Calculated properties

MnAuAg [I4mm], (100) surface, 6.6 Å film by DFT-r2SCAN (remark: doubtful: it includes the strain energy of another functional's geometry) -> surface energy σ 1.30 J/m²
monoclinic RbAgHgTe₂(100) slab [C2/m, no. 12], 6.9 Å thick film by DFT-PBEsol -> surface energy σ 0.16 J/m²
Fe3Ga2 [R-3m], (10-11) surface, 6.7 Å film by DFT-r2SCAN (remark: doubtful: it includes the strain energy of another functional's geometry) -> surface energy σ 1.55 J/m²
cubic WMn₂Ga(110) slab [Fm-3m, no. 225], 4.1 Å thick film by mBEEF (remark: doubtful: it includes the strain energy of another functional's geometry) -> surface energy σ 1.75 J/m²
monoclinic Sr₅Sn₂(001) slab [C2/c, no. 15], 4.2 Å thick film by DFT-PBEsol -> surface energy σ 0.50 J/m²
tetragonal LaPd₆Te₂(100) slab [I4mm, no. 107], 8.2 Å thick film by DFT-PBEsol -> surface energy σ 1.03 J/m²
tetragonal SrMnRhGe₂(100) slab [I-4m2, no. 119], 4.1 Å thick film by DFT-PBEsol -> surface energy σ 1.34 J/m²
tetragonal Ni₂AgSi(110) slab [P4/mmm, no. 123], 9.7 Å thick film by SCAN+rVV10 (remark: doubtful: it includes the strain energy of another functional's geometry) -> surface energy σ 1.72 J/m²
Co2Ni3 [I4/mmm], (110) surface, 5.2 Å film by SevenNet-l3i5 (machine-learned potential) -> surface energy σ 2.37 J/m²
orthorhombic MgHg₂Se₃(100) slab [Imm2, no. 44], 8.6 Å thick film by SevenNet-l3i5 (machine-learned potential) -> surface energy σ 0.22 J/m²
tetragonal SrMnNiAs₂(100) slab [I-4m2, no. 119], 6.0 Å thick film by DFT-PBEsol -> surface energy σ 1.17 J/m²
tetragonal Y₅PtAu₄(101) slab [P4/mmm, no. 123], 6.9 Å thick film by DFT-HSE06 (remark: doubtful: it includes the strain energy of another functional's geometry) -> surface energy σ 1.21 J/m²